Cu on In's site with added H near the interface of amorphous HfO2 on amorphous In2O3 (3.2 Å into the amorphous In2O3 from interface 1) was studied in r²SCAN (remark: one site in one model; one charge is only metastable; the glass itself may hold the carrier; includes a wider rearrangement of the stack; involves a charge at which the stack's own anions bond to each other; its depth differs with its charge; not checked against measurements), where its E_t − E_v (+3/+2), a-In2O3 equals 1.22 eV.